Formula  Space group  Case  Method  Remark  Result
amorphous InGaZnO4  -  O atom (bonded to 2 Ga and 1 Zn; 3.84 Å from the defect) at an O vacancy (charge +2; the missing O was bonded to 1 In, 2 Ga and 1 Zn; nearest metals Ga at 2.2 Å, Ga at 2.2 Å, In at 2.3 Å, Zn at 2.7 Å and In at 3.3 Å)  r²SCAN  not checked against measurements; a learned potential made the glass; without the cell's charged background, about 0.2 eV higher per unit of positive charge; with the core hole its sign may differ  O 1s binding energy shift in the initial-state approximation, relative to the O mean in the pristine film 0.32 eV; ΔEB(O 1s, initial state) with respect to the same site in the defect-free cell 0.04 eV
substitutional Ga on one Si site 2.5 Å below the Si-terminated (112) surface of tetragonal MoSi2  -  -  BEEF-vdW on rescaled rev-vdW-DF2 geometries  the same calculation in rev-vdW-DF2 missed its lab check on pure metals  substitutional incorporation energy (Ga source: gaseous GaH3 minus 3/2 H2, Si sink: crystalline Si) -0.59 eV; segregation energy E_seg with respect to the same type of site at a depth of 4.4 Å (negative if this site is favoured) 0.07 eV
Ti–N bond-breaking reaction of Ti(OH)3-NHTi(OH)3 (a cluster representing an oxidized titanium nitride surface) with F⁻ in water  -  with 3 extra explicit water molecules and 1 M etchant, route where the new group first attaches to the metal  r2SCAN-D4/SMD//B3LYP-D4  this method missed its lab check; includes the metal's uptake of water; the metal may hold too few waters; forms with a further bridge, which can be much lower, were left out  Gibbs free energy of the reactant complex relative to the separated reactants at 25 °C -22.9 kJ/mol; relative Gibbs energy of TS1 (Ti-F formation, 25 °C, separated reactants taken as zero) -15.1 kJ/mol; free energy at 25 °C of the intermediate with the bond unbroken and a new non-aqua ligand on the metal centre, relative to the isolated reactants -48.4 kJ/mol; G_rel(TS2) at 25 °C (Ti–N bond rupture, isolated reactants = 0) -32.3 kJ/mol; ΔG(separated reactants → product complex) at 25 °C -88.1 kJ/mol
O segregant at the Ti-terminated Mo(110)/TiN(111) coincidence interface  -  0.98 nm² of interface per solute atom, surface cell ratio 14:13, relative rotation 0.8°, residual TiN strain 0.2% / -2.7%  r²SCAN  this method missed its lab check; an idealized interface, with no sites tried inside the TiN  effect of solute on work of separation, per solute atom, Rice-Wang (positive = cohesion-enhancing, negative = embrittling), Mo-side fracture surface carrying the solute -0.83 eV; work of separation with solute minus that without, per area (solute on the Mo side of the fracture) -0.14 J/m^2
Σ5 (210)[001] symmetric tilt grain boundary in diamond-cubic C  -  -  r²SCAN  not checked against measurements  work of separation (W_sep) 9.40 J/m^2
Ta on Mo's site in free-standing monolayer 2H-MoS2  -  -  HSE  -  stable charge state at midgap Fermi level -1 e; highest accessible stable charge state q 0.00 e; most negative stable charge state -1 e
monoclinic (P21/c) Hf0.5Zr0.5O2 with Al on 12.5% of the cation sites and Nb on 12.5% of the cation sites  -  stress-free, one quasi-random Hf12Zr12Al4Nb4O64 cell  DFT-LDA  not checked against measurements  direction-averaged optical permittivity 5.23
Si3≡Si• dangling bond near the Al2O3/Si(001) interface  -  0.5 Å into the Si from interface 2, the lower (001) face of Si against Al2O3, total charge 0, reaction: Si• + H2 → Si-H + H  r²SCAN  one path at one site in one model; the released atom ends up bonded, not free; the same calculation in HSE06 missed its lab check  Ea (forward) 0.98 eV; backward barrier 0.94 eV; ΔE = E_final − E_initial 0.04 eV
dissociation of adsorbed CH3C(CH)OH into adsorbed CH3C(CH)O and H on Mo(110)  -  -  harmonic transition-state theory on rev-vdW-DF2  this method missed its lab check on barriers  lg(k_fwd/s⁻¹) at 200 °C 10.0; lg(k_fwd/s⁻¹) at 300 °C 10.6; lg(k_fwd/s⁻¹) at 400 °C 11.0; base-10 logarithm of the per-site reverse rate constant in s⁻¹ at 300 °C and unit coverages 0.4
the gas-phase dissociative ionization e⁻ + ZnMe(SiH3) → Zn(SiH3)⁺ + CH3 + 2 e⁻  -  -  B2GP-PLYP-D3(BJ)//ωB97X-D3(BJ)  not checked against measurements  Eth (thermochemical, 0 K) 9.73 eV
amorphous InGaZnO_x (In/Ga/Zn molar ratio 1/2/1)  -  O atom (bonded to 1 In, 1 Ga and 1 Zn at 1.85 to 2.15 Å), non-defective cell, melt-quench realization 1  r2SCAN with semicore states  such values missed their lab check; a learned potential made the glass  C_Q (e²qQ/h) of ¹⁷O 5.84 MHz
Si(100)-(2×1), with one H on each dimer atom  -  reaction Si-H* + MoCl5 → Si-MoCl4* + HCl (ligand exchange on a hydrogen-ended surface), 1.18 nm² cell  transition-state theory on HSE06-D3(BJ)//r2SCAN+rVV10  not checked against measurements  log k (base 10, s⁻¹) referenced to the adsorbed state, T = 300 °C 7.6; log k (base 10, s⁻¹) referenced to the adsorbed state, T = 400 °C 8.4
gas-phase reaction e + AlF3(CO) → AlF2(CO) + F⁺ + 2e  -  -  ωB97M-V//ωB97X-D3(BJ)  not checked against measurements  Eth (thermochemical, 0 K) 24.32 eV
gas-phase proton-transfer reaction SiCl4 + HCOOH → SiCl3OCHO + HCl  -  -  CCSD(T)//ωB97X-D3(BJ)  -  enthalpy of reaction at 298 K -2.6 kJ/mol
ordered Hf0.5Zr0.5O2  No. 4  Sb-for-Zr substitution, ordered alloy  HSE  this method missed its lab check  highest stable charge q 1 e; lowest stable charge state -1 e
nickel (Ni)  No. 225  sheared along [11-2] on (111), cell otherwise free to relax  GGA-PBEsol  -  relative change in shear-plane spacing at 15.8% shear strain 1.2 %; relative change in shear-plane spacing at 17.5% shear strain 1.4 %
aqueous cleavage of the Si-Si bond of SiF-Si under the dimer of a nine-atom cage cut from Si(100) and capped with H (a cluster model of silicon) by HF  -  microsolvated by 3 extra waters, 1 mol/L etchant, associative route  ωB97M-V/C-PCM//B3LYP-D4  this method missed its lab check  Gibbs free energy of the reactant complex relative to the separated reactants at 25 °C 37.0 kJ/mol; ΔG‡(TS1) vs. separated reactants (Si–F formation + H transfer, 25 °C) 63.0 kJ/mol; Gibbs energy of the addition intermediate at 25 °C measured from the isolated reactants 60.7 kJ/mol; Gibbs energy ΔG of the second TS (silicon–silicon bond cleavage and hydrogen transfer) relative to the separate reactants at 25 °C 96.7 kJ/mol; ΔG(separated reactants → product complex) at 25 °C -75.8 kJ/mol
adsorbed O2 on Ru(10-15)  -  -  optB88-vdW//rev-vdW-DF2  the same calculation in rev-vdW-DF2 missed its lab check; some starts fell apart, so it may be short-lived  adsorption energy ΔE_ads (exothermic negative) -2.86 eV; E_f (vs. H2O(g), H2(g)) 1.91 eV
Cl on Cu sites at the (211) twin boundary in θ-CuAl2  -  X_Cu substitutional at the GB, distance to GB plane 4.0 Å, one X atom per 0.74 nm²  r²SCAN  not checked against measurements; the solute relaxes over 1 Å off that site  impurity segregation energy with respect to a substitutional lattice site in bulk CuAl2 (negative if bound) 0.42 eV
α-cristobalite SiO2(101) with 2.4 OSiMe3 and 2.4 OH per nm²  -  C atom (in C4F6; bonded to 2 C and F) of reacted hexafluorobutadiene (turned into C5H3F6 (with CH3 from the slab, on Si)), coverage 0.61 per nm²  r2SCAN+rVV10  one of several forms of this termination; other products may be lower  shortest C–C bond 1.33 Å; longest C-C bond distance 1.49 Å; bonded C–F distance 1.35 Å; Δz above the uppermost heavy atom of the adsorbate-free surface 0.1 Å
Al6Re  No. 63  Al vacancy, crystallographic Al site with multiplicity 8 and Wyckoff letter e  r2SCAN + dilute-defect thermodynamics  not checked against measurements  effective energy of formation of the defect at low temperature, stoichiometric crystal 2.11 eV
polar orthorhombic (Pca21) ZrO2 with Al on 6.25% of the cation sites and compensating vacancies on 1.56% of the O sites  -  (111) film at +1% biaxial strain, one quasi-random Zr30Al2O63 cell, lowest unconstrained path found for polarization reversal in 32 formula units  r2SCAN+rVV10  not checked against measurements  activation barrier for ferroelectric switching 24.8 meV per formula unit
wurtzite GaN alloyed with Zn and Ti at 16.7% and 16.7% of the cation sites, respectively  -  (0001) film, 0% epitaxial strain, one Ga32Zn8Ti8N48 SQS supercell  r²SCAN  not checked against measurements  ε⊥^S (static, E ⊥ c) 11.45; εzz (static, z ∥ c) at constant strain 13.27
a-Si2N2O (NH2: 1.7 nm⁻², OH: 3.4 nm⁻², NH: 3.4 nm⁻²)  -  reaction O-H* + SiH3Me → O-SiH2Me* + H2 (SiH3Me = methylsilane), A = 1.18 nm², P = 10 Pa  transition-state theory on r2SCAN+rVV10  this method missed its lab check on sticking probabilities; its edge-sharing tetrahedra may be unusually reactive; one patch of a glass that a learned potential made; the slab has a lower form  common logarithm of the net per-site reaction rate in s⁻¹ at 150 °C, competition from other reactions ignored -10.6; common logarithm of the net per-site reaction rate in s⁻¹ at 250 °C, competition from other reactions ignored -8.5; common logarithm of the net per-site reaction rate in s⁻¹ at 350 °C, competition from other reactions ignored -7.0; common logarithm of the net per-site reaction rate in s⁻¹ at 450 °C, competition from other reactions ignored -5.9
clean tungsten (110) surface  -  reaction HfCp(NMe2)3 → Hf(C5H5)(NMe2)2* + NMe2* (HfCp(NMe2)3 = (cyclopentadienyl)tris(dimethylamido)hafnium) at a full inhibitor layer of pyridine (bound by pyridine → C5H4N* + ½ H2; 4.7 per nm²), less one molecule per cell,, supercell area of 1.48 nm²  rev-vdW-DF2//r2SCAN+rVV10  not checked against measurements; a structure isn't fully relaxed; from a constrained structure, not a true saddle; the inhibitors move aside, over an unknown barrier  transition-state energy relative to the separated reactants 2.40 eV; activation barrier relative to the adsorbed state 3.36 eV; shift of the transition-state energy by the inhibitor, inhibited less uninhibited surface, each at its best site 4.78 eV
(3-dimethylaminopropyl)dimethylindium adsorbed on bare β-Ga2O3(010)  -  molecular adsorbate, areal density 0.73 nm⁻²  r2SCAN+rVV10  not checked against measurements; partly dissociated, with a bond stretched by over 18%; the surface is metastable, as it has a lower form; at best metastable, as a reacted form is lower in r2SCAN+rVV10  adsorbate binding energy Eb (more negative = stronger binding) -3.32 eV
additional copper atom in the amorphous ZrO2 matrix  -  energetically preferred site of each cell, arithmetic mean over cells  HSE06 on r2SCAN geometries  not checked against measurements; a learned potential made the glass  charge-state transition level (+1/+2) referenced to the VBM 2.56 eV
an adatom of Al on free-standing monolayer 1T-ZrSe2  -  -  HSE  a further charge may be stable  stable charge state at midgap Fermi level 1 e; highest accessible stable charge state q 2 e; most negative stable charge state 0.00 e
tetragonal-phase (P4mm) PbZr0.5Ti0.5O3(001) with SrO-terminated SrNbO3(001) top and bottom contacts shorted together  -  17 cation planes thick, ending in (Zr,Ti)O2, ordered alloy, cubic perovskite SrNbO3 strained to fit the film, abrupt single-domain model  r2SCAN+rVV10  the same calculation in HSE06 missed its lab check; sensitive to the k-mesh; carriers spilled into the film in r2SCAN+rVV10, so barriers and fields reflect a pinned band edge, not the interface  electron Schottky barrier height with polarization pointing away from the interface 0.42 eV; electron barrier height for polarization directed toward the interface -0.45 eV; hole injection barrier at the electrode from which the polarization points away 2.39 eV; p-type SBH (polarization into the interface) 3.26 eV
4H-SiC (space group P6₃mc) in which In replaces 2.78% of the C atoms (1.3×10²¹ cm⁻³)  -  uncharged dopants in a regular array, each on a hexagonal site next to 4 silicon atoms, r2SCAN lattice as before doping, 3m symmetry at the dopant, SOC ignored  r²SCAN  not checked against measurements; another form is close in energy, and other methods may prefer it  ΔEV on doping (host-core aligned) -0.180 eV; unfolded spectral weight of the valence band maximum 80 %; VBM weight on In 0.7 %; Ev(minority spin) − Ev(majority spin) 0.008 eV; ΔEC on doping (host-core aligned) 0.007 eV; unfolded weight at the conduction band edge Ec 87 %
t-ZrO2:Ba (P42/nmc) with 6.25% Ba on the cation sublattice and 3.12% charge-compensating V_O on the O sublattice  -  epitaxially strained to the (001) plane of the polar phase at 0% biaxial strain, in its own lowest-energy orientation, single Zr30Ba2O62 SQS  r²SCAN  the same calculation in r2SCAN+rVV10 missed its lab check; the tetragonal cell is distorted, and is tetragonal only on average; linear only in small fields  mean static k value at fixed strain 35.6; static εzz at fixed strain (z along both the film normal and the fourfold axis) 28.3; minimum principal value of the static relative permittivity tensor at fixed strain 28.0; intermediate principal value of the clamped static dielectric tensor 34.1; maximum principal value of the clamped static dielectric tensor (constant strain) 44.9
RhCp(CO) adsorbed on Rh(211)  -  -  rev-vdW-DF2  some starts fell apart, so it may be short-lived  q_Bader(ads) -0.21 e; work function change upon adsorption at one adsorbate per 1.07 nm² -0.52 eV; highest harmonic wavenumber of the adsorbate 3115 cm-1